Simulation summary

According to HSE06 on r2SCAN geometries, an O atom (neighbours Ga at 1.83 Å (which has 4 O), Ga at 1.88 Å (3 O), In at 2.09 Å (5 O); 3.16 Å from the defect) at an O vacancy (charge +1; the missing O was bonded to 2 Ga and 2 Zn; nearest metals Ga at 1.7 Å, Zn at 2.1 Å, Zn at 2.3 Å, Ga at 2.6 Å and Zn at 3.5 Å) in low-density amorphous InGaZnO<sub>4</sub> (5.24 g/cm³) (remark: a learned potential made the glass; the structure isn't a minimum in HSE06; this form is never the stable one in HSE06) has a s-channel spin population in the atom's projector augmented-wave sphere of 0.004 electrons and a spin-up minus spin-down p occupancy of the atom's PAW sphere of 0.039 electrons.
According to HSE06 on r2SCAN geometries, an In atom (neighbours O at 2.05, 2.07, 2.08, 2.21 and 2.23 Å; nearest metal In at 2.94 Å; 4.87 Å from the defect) at an O vacancy holding two H (charge +1; as H2; the missing O was bonded to 1 In and 2 Ga; nearest metals Ga at 1.8 Å, In at 2.1 Å, Ga at 3.0 Å, Ga at 3.0 Å and Ga at 3.2 Å) in a-InGaO (In:Ga = 1:1) (remark: a learned potential made the glass; it may ionize in a larger cell; this form is never the stable one in HSE06) has a s-channel spin population in the atom's projector augmented-wave sphere of 0.005 electrons, a spin-up minus spin-down p occupancy of the atom's PAW sphere of 0.002 electrons and a local d spin magnetization in the PAW sphere of 0.001 electrons.
According to r²SCAN, an In atom (neighbours O at 2.10, 2.13, 2.18, 2.18 and 2.21 Å; nearest metal Ga at 3.00 Å; 2.24 Å from the defect) at an O vacancy (charge +1; the missing O was bonded to 4 In; nearest metals In at 2.1 Å, In at 2.2 Å, In at 2.6 Å, In at 2.6 Å and In at 3.7 Å) in amorphous In-Ga-Zn oxide (In:Ga:Zn = 3:1:1) (remark: a learned potential made the glass; it may ionize in a larger cell; this form is never the stable one in HSE06) has a s-channel spin population in the atom's projector augmented-wave sphere of 0.028 electrons, a spin-up minus spin-down p occupancy of the atom's PAW sphere of 0.019 electrons and a local d spin magnetization in the PAW sphere of 0.005 electrons.
At the HSE06 on r2SCAN geometries level, a Zn atom (neighbours O at 1.94, 1.95, 1.98 and 2.17 Å; nearest metal Ga at 3.01 Å; 5.29 Å from the defect) at an O vacancy holding one H (charge 0; as H on metal; the missing O was bonded to 2 Ga and 1 Zn; nearest metals Zn at 1.9 Å, Ga at 2.0 Å, Ga at 2.0 Å, Zn at 2.5 Å and Ga at 3.3 Å) in a-GaZnO (Ga:Zn = 1:2) (remark: a learned potential made the glass; it may ionize in a larger cell; this form is never the stable one in HSE06) shows a s-channel spin population in the atom's projector augmented-wave sphere of 0.006 electrons, a spin-up minus spin-down p occupancy of the atom's PAW sphere of 0.003 electrons and a local d spin magnetization in the PAW sphere of 0.002 electrons.
At the r²SCAN level, a Ga atom (neighbours O at 1.85, 1.89, 1.92 and 2.24 Å; H at 1.65 Å; nearest metal Ga at 2.88 Å; 1.65 Å from the defect) at an O vacancy holding one H (charge 0; as H on metal; the missing O was bonded to 3 Ga; nearest metals Ga at 1.7 Å, Ga at 1.7 Å, Ga at 2.0 Å, Ga at 3.3 Å and Zn at 3.4 Å) in amorphous Ga-Zn oxide (Ga:Zn = 2:1) (remark: a learned potential made the glass; this form is never the stable one in HSE06) shows a s-channel spin population in the atom's projector augmented-wave sphere of 0.023 electrons, a spin-up minus spin-down p occupancy of the atom's PAW sphere of 0.026 electrons and a local d spin magnetization in the PAW sphere of 0.006 electrons.
According to r²SCAN, an In atom (neighbours O at 2.05, 2.10, 2.11, 2.18 and 2.38 Å; nearest metal In at 3.10 Å; 3.86 Å from the defect) at an O vacancy (charge +1; the missing O was bonded to 2 In and 1 Ga; nearest metals In at 1.8 Å, In at 2.1 Å, Ga at 2.3 Å, In at 3.0 Å and Ga at 3.4 Å) in amorphous mixed oxide of indium, gallium and zinc in the atomic proportions 3:2:1 (remark: a learned potential made the glass; it may ionize in a larger cell; this form is never the stable one in HSE06) has a s-channel spin population in the atom's projector augmented-wave sphere of 0.002 electrons, a spin-up minus spin-down p occupancy of the atom's PAW sphere of 0.000 electrons and a local d spin magnetization in the PAW sphere of 0.000 electrons.
According to HSE06 on r2SCAN geometries, a Zn atom (neighbours O at 1.92, 2.02, 2.05 and 2.43 Å; H at 1.70 Å; nearest metal Ga at 3.13 Å; 1.7 Å from the defect) at interstitial H (charge 0; as H on metal; nearest metals Zn at 1.7 Å, Ga at 2.5 Å, Ga at 2.8 Å, Ga at 2.9 Å and In at 2.9 Å) in amorphous mixed oxide of indium, gallium and zinc in the atomic proportions 1:2:1 (remark: a learned potential made the glass; this form is never the stable one in HSE06) has a s-channel spin population in the atom's projector augmented-wave sphere of 0.010 electrons, a spin-up minus spin-down p occupancy of the atom's PAW sphere of 0.026 electrons and a local d spin magnetization in the PAW sphere of 0.062 electrons.
At the r²SCAN level, an In atom (neighbours O at 2.06, 2.11, 2.14, 2.19, 2.23 and 2.49 Å; nearest metal Ga at 3.07 Å; 3.96 Å from the defect) at an O vacancy (charge +1; the missing O was bonded to 2 Ga; nearest metals Ga at 1.9 Å, Ga at 2.4 Å, Zn at 2.7 Å, Ga at 2.9 Å and Zn at 3.0 Å) in amorphous mixed oxide of indium, gallium and zinc in the atomic proportions 1:4:1 (remark: a learned potential made the glass; this form is never the stable one in HSE06) shows a s-channel spin population in the atom's projector augmented-wave sphere of 0.003 electrons, a spin-up minus spin-down p occupancy of the atom's PAW sphere of 0.000 electrons and a local d spin magnetization in the PAW sphere of 0.000 electrons.
According to HSE06 on r2SCAN geometries, an In atom (neighbours O at 2.12, 2.12, 2.13, 2.16 and 2.30 Å; nearest metal Zn at 2.86 Å; 4.74 Å from the defect) at an O vacancy (charge +1; the missing O was bonded to 2 In and 2 Zn; nearest metals Zn at 1.8 Å, Zn at 2.3 Å, In at 2.4 Å, In at 2.6 Å and Zn at 2.8 Å) in a-InZnO (In:Zn = 1:3) (remark: a learned potential made the glass; it may ionize in a larger cell; this form is never the stable one in HSE06) has a s-channel spin population in the atom's projector augmented-wave sphere of 0.006 electrons, a spin-up minus spin-down p occupancy of the atom's PAW sphere of 0.001 electrons and a local d spin magnetization in the PAW sphere of 0.000 electrons.
According to LAK on r2SCAN geometries, a Zn atom (neighbours O at 2.04, 2.09, 2.11, 2.12 and 2.17 Å; H at 1.75 Å; nearest metal In at 3.00 Å; 1.75 Å from the defect) at interstitial H (charge 0; as H on metal; nearest metals Zn at 1.7 Å, Zn at 2.3 Å, In at 2.7 Å, Ga at 2.7 Å and Zn at 3.0 Å) in amorphous In-Ga-Zn oxide (In:Ga:Zn = 1:1:2) (remark: a learned potential made the glass; this form is never the stable one in HSE06) has a s-channel spin population in the atom's projector augmented-wave sphere of -0.008 electrons, a spin-up minus spin-down p occupancy of the atom's PAW sphere of 0.007 electrons and a local d spin magnetization in the PAW sphere of 0.066 electrons.
At the r²SCAN level, an O atom (neighbours Ga at 1.89 Å (which has 4 O), Zn at 1.96 Å (4 O), Zn at 2.00 Å (4 O), Zn at 2.14 Å (4 O); 2.67 Å from the defect) at an O vacancy (charge +1; the missing O was bonded to 4 Zn; nearest metals Zn at 1.9 Å, Zn at 2.0 Å, Zn at 2.3 Å, Zn at 2.5 Å and Zn at 2.6 Å) in amorphous In-Ga-Zn oxide (In:Ga:Zn = 1:3:6) (remark: a learned potential made the glass; it may ionize in a larger cell; this form is never the stable one in HSE06) shows a s-channel spin population in the atom's projector augmented-wave sphere of 0.006 electrons and a spin-up minus spin-down p occupancy of the atom's PAW sphere of 0.027 electrons.
According to LAK on r2SCAN geometries, a Ga atom (neighbours O at 1.86, 1.86, 1.88 and 1.89 Å; nearest metal Ga at 2.94 Å; 4.07 Å from the defect) at an O vacancy holding two H (charge +1; as one H on metal and a hydroxyl; the missing O was bonded to 3 Ga; nearest metals Ga at 1.8 Å, Ga at 1.9 Å, Ga at 2.3 Å, Zn at 2.8 Å and Ga at 3.0 Å) in amorphous Ga-Zn oxide (Ga:Zn = 5:1) (remark: a learned potential made the glass; this form is never the stable one in HSE06) has a s-channel spin population in the atom's projector augmented-wave sphere of 0.002 electrons, a spin-up minus spin-down p occupancy of the atom's PAW sphere of 0.000 electrons and a local d spin magnetization in the PAW sphere of 0.000 electrons.
At the r²SCAN level, an O atom (neighbours Ga at 1.84 Å (which has 3 O), Zn at 2.00 Å (4 O), Zn at 2.04 Å (4 O), Zn at 2.22 Å (4 O); 2.8 Å from the defect) at an O vacancy (charge +1; the missing O was bonded to 1 Ga and 2 Zn; nearest metals Ga at 1.8 Å, Zn at 1.9 Å, Zn at 2.0 Å, Zn at 3.2 Å and Ga at 3.2 Å) in amorphous Ga-Zn oxide (Ga:Zn = 1:5) (remark: a learned potential made the glass; this form is never the stable one in HSE06) shows a s-channel spin population in the atom's projector augmented-wave sphere of 0.006 electrons and a spin-up minus spin-down p occupancy of the atom's PAW sphere of 0.063 electrons.
At the LAK on r2SCAN geometries level, an In atom (neighbours O at 2.00, 2.05, 2.06 and 2.07 Å; nearest metal Zn at 2.79 Å; 4.63 Å from the defect) at an O vacancy (charge +1; the missing O was bonded to 2 In and 2 Zn; nearest metals In at 2.0 Å, Zn at 2.1 Å, Zn at 2.3 Å, In at 2.8 Å and Zn at 3.2 Å) in amorphous In-Ga-Zn oxide (In:Ga:Zn = 1:3:2) (remark: a learned potential made the glass; this form is never the stable one in HSE06) shows a s-channel spin population in the atom's projector augmented-wave sphere of 0.001 electrons, a spin-up minus spin-down p occupancy of the atom's PAW sphere of 0.001 electrons and a local d spin magnetization in the PAW sphere of 0.000 electrons.
According to r²SCAN, an O atom (neighbours In at 2.04 Å (which has 4 O), In at 2.15 Å (6 O), In at 2.20 Å (5 O), In at 2.24 Å (6 O); 2.71 Å from the defect) at an O vacancy (charge +1; the missing O was bonded to 3 In and 1 Ga; nearest metals In at 1.9 Å, Ga at 2.2 Å, In at 2.7 Å, In at 3.4 Å and In at 3.6 Å) in amorphous mixed oxide of indium, gallium and zinc in the atomic proportions 2:1:1 (remark: a learned potential made the glass; this form is never the stable one in HSE06) has a s-channel spin population in the atom's projector augmented-wave sphere of 0.007 electrons and a spin-up minus spin-down p occupancy of the atom's PAW sphere of 0.048 electrons.
At the HSE06 on r2SCAN geometries level, a Ga atom (neighbours O at 1.81, 1.83, 1.86 and 1.91 Å; nearest metal Ga at 3.02 Å; 2.25 Å from the defect) at an O vacancy (charge +1; the missing O was bonded to 3 Ga; nearest metals Ga at 1.9 Å, Ga at 2.3 Å, Ga at 2.5 Å, Ga at 2.7 Å and Ga at 2.9 Å) in Ga<sub>2</sub>O<sub>3</sub> in the amorphous phase (remark: a learned potential made the glass; the structure isn't a minimum in HSE06; this form is never the stable one in HSE06) shows a s-channel spin population in the atom's projector augmented-wave sphere of 0.002 electrons, a spin-up minus spin-down p occupancy of the atom's PAW sphere of 0.002 electrons and a local d spin magnetization in the PAW sphere of 0.002 electrons.
According to LAK on r2SCAN geometries, an In atom (neighbours O at 2.05, 2.07, 2.16 and 2.23 Å; nearest metal Zn at 2.98 Å; 2.13 Å from the defect) with the most spin in its sphere at an O vacancy (charge +1; the missing O was bonded to 1 In, 1 Ga and 1 Zn; nearest metals In at 2.1 Å, Zn at 2.2 Å, Ga at 2.5 Å, Zn at 3.4 Å and Zn at 3.5 Å) in amorphous mixed oxide of indium, gallium and zinc in the atomic proportions 2:1:2 (remark: a learned potential made the glass; it may ionize in a larger cell; this form is never the stable one in HSE06) has a s-channel spin population in the atom's projector augmented-wave sphere of 0.102 electrons, a spin-up minus spin-down p occupancy of the atom's PAW sphere of 0.084 electrons and a local d spin magnetization in the PAW sphere of 0.002 electrons.
According to r²SCAN, an In atom (neighbours O at 2.05, 2.11, 2.14, 2.23 and 2.26 Å; nearest metal In at 3.14 Å; 2.35 Å from the defect) at an O vacancy (charge +1; the missing O was bonded to 4 In; nearest metals In at 2.2 Å, In at 2.2 Å, In at 2.3 Å, In at 2.7 Å and In at 3.8 Å) in amorphous mixed oxide of indium, gallium and zinc in the atomic proportions 4:1:1 (remark: a learned potential made the glass; it may ionize in a larger cell; this form is never the stable one in HSE06) has a s-channel spin population in the atom's projector augmented-wave sphere of 0.012 electrons, a spin-up minus spin-down p occupancy of the atom's PAW sphere of 0.007 electrons and a local d spin magnetization in the PAW sphere of 0.004 electrons.
According to LAK on r2SCAN geometries, an H atom (neighbours Zn at 1.65 Å (which has 3 O), Zn at 1.73 Å (3 O); nearest O at 2.50 and 2.78 Å) at an O vacancy holding one H (charge 0; as H on metal; the missing O was bonded to 1 Ga and 3 Zn; nearest metals Zn at 1.7 Å, Zn at 2.0 Å, Ga at 2.2 Å, Zn at 2.3 Å and Ga at 3.3 Å) in a-GaZnO (Ga:Zn = 1:1) (remark: a learned potential made the glass; this form is never the stable one in HSE06) has a s-channel spin population in the atom's projector augmented-wave sphere of 0.002 electrons.
At the LAK on r2SCAN geometries level, an In atom (neighbours O at 2.09, 2.10 and 2.13 Å; nearest metal Zn at 3.06 Å; 2.38 Å from the defect) with the most spin in its sphere at an O vacancy holding two H (charge +1; as one H on metal and a hydroxyl; the missing O was bonded to 2 In and 1 Ga; nearest metals Ga at 1.9 Å, In at 2.4 Å, In at 2.5 Å, Zn at 3.2 Å and Zn at 3.7 Å) in amorphous mixed oxide of indium, gallium and zinc in the atomic proportions 5:1:6 (remark: a learned potential made the glass; this form is never the stable one in HSE06) shows a s-channel spin population in the atom's projector augmented-wave sphere of 0.215 electrons, a spin-up minus spin-down p occupancy of the atom's PAW sphere of 0.116 electrons and a local d spin magnetization in the PAW sphere of -0.011 electrons.
According to HSE06 on r2SCAN geometries, an O atom (neighbours Zn at 1.95 Å (which has 3 O), Zn at 1.95 Å (4 O), Zn at 1.96 Å (4 O), Zn at 2.18 Å (5 O); 3.51 Å from the defect) at an O vacancy (charge +1; the missing O was bonded to 4 Zn; nearest metals Zn at 2.0 Å, Zn at 2.1 Å, Zn at 2.2 Å, Zn at 3.2 Å and Zn at 3.3 Å) in amorphous mixed oxide of indium, gallium and zinc in the atomic proportions 1:1:4 (remark: a learned potential made the glass; this form is never the stable one in HSE06) has a s-channel spin population in the atom's projector augmented-wave sphere of 0.005 electrons and a spin-up minus spin-down p occupancy of the atom's PAW sphere of 0.040 electrons.
According to r²SCAN, an O atom (neighbours Ga at 1.84 Å (which has 3 O), Zn at 1.97 Å (4 O), In at 2.11 Å (5 O), In at 2.63 Å (6 O); 2.82 Å from the defect) at an O vacancy (charge +1; the missing O was bonded to 1 In, 1 Ga and 1 Zn; nearest metals Ga at 1.7 Å, In at 2.0 Å, Zn at 2.3 Å, In at 3.2 Å and Zn at 3.4 Å) in amorphous mixed oxide of indium, gallium and zinc in the atomic proportions 4:2:3 (remark: a learned potential made the glass; this form is never the stable one in HSE06) has a s-channel spin population in the atom's projector augmented-wave sphere of 0.002 electrons and a spin-up minus spin-down p occupancy of the atom's PAW sphere of 0.052 electrons.
According to r²SCAN, an In atom (neighbours O at 2.08, 2.10, 2.27 and 2.46 Å; H at 2.19 Å; nearest metal Ga at 2.67 Å; 1.89 Å from the defect) at an O vacancy holding one H (charge 0; as H on metal; the missing O was bonded to 1 In and 2 Ga; nearest metals In at 1.9 Å, Ga at 2.0 Å, Ga at 2.3 Å, Ga at 3.2 Å and Ga at 3.6 Å) in amorphous In-Ga oxide (In:Ga = 1:5) (remark: a learned potential made the glass; this form is never the stable one in HSE06) has a s-channel spin population in the atom's projector augmented-wave sphere of 0.080 electrons, a spin-up minus spin-down p occupancy of the atom's PAW sphere of 0.063 electrons and a local d spin magnetization in the PAW sphere of 0.012 electrons.